Calculated properties

We ran r²SCAN+rVV10 on the reaction H(surface) + HCl(g) → Cl(surface) + H2(g) on 4H-SiC(000-1), with one H on each top C atom, after replacing 9.2 H per nm² by Cl (0.98 nm² cell) (remark: this method missed its lab check on metals; a rebuilt layer, which a real surface needn't reach; on the hexagonally stacked one of this polytype's two terraces) and found that its cumulative average reaction energy up to this coverage, starting from zero is 0.96 eV and its mean ΔE_rxn from 6.1 nm⁻² up to this coverage is 0.99 eV.
When the reaction 1/2 O2(g) → O(surface) on Ge(100)-(2×1) + 1 H per dimer atom + 0.8 O/nm² (1.28 nm² supercell) is calculated with HSE06//r²SCAN+rVV10 (remark: r2SCAN+rVV10 missed its lab check on metals), the cumulative average reaction energy up to this coverage, starting from zero is -2.43 eV.
We ran RPBE//r²SCAN+rVV10 on the reaction HCl(g) → Cl(surface) + 1/2 H2(g) on initially bare Ir(100), after adsorbing 20.4 Cl per nm² (1.18 nm² cell) (remark: r2SCAN+rVV10 missed its lab check; a rebuilt layer, which a real surface needn't reach; r2SCAN+rVV10's magnetism here may be an artefact) and found that its cumulative average reaction energy up to this coverage, starting from zero is 0.27 eV.
We ran RPBE//r²SCAN+rVV10 on the reaction N(surface) + 3 HF(g) → 3 F(surface) + NH3(g) on F-modified GaN(0001) surface (3 F per 4 top Ga) after exchanging 3.8 N per nm² for 3 F each (1.05 nm² supercell) (remark: not checked against measurements; a rebuilt layer, which a real surface needn't reach; the polar slab has an unscreened field) and found that its cumulative average reaction energy up to this coverage, starting from zero is -1.54 eV and its mean ΔE_rxn from 2.9 nm⁻² up to this coverage is -0.67 eV.
When the reaction O(surface) + 2 HBr(g) → 2 Br(surface) + H2O(g) on TiO2-terminated tetragonal SrTiO3(001), initially bare, with 2.5 O per nm² each replaced by 2 Br (1.21 nm² supercell) is calculated with HSE06//r²SCAN+rVV10 (remark: not checked against measurements; a rebuilt layer, which a real surface needn't reach), the cumulative average reaction energy up to this coverage, starting from zero is -1.81 eV and the mean ΔE_rxn from 0.8 nm⁻² up to this coverage is -1.71 eV.
We ran r²SCAN+rVV10 on the reaction HCl(g) → HCl(surface, split or whole) on clean p(2×2)-reconstructed Si(100) surface with asymmetric (buckled) dimers after uptake of 6.8 HCl/nm² (1.18 nm² supercell) (remark: this method missed its lab check on metals; a rebuilt layer, which a real surface needn't reach) and found that its mean ΔE_rxn from 5.1 nm⁻² up to this coverage is -0.92 eV.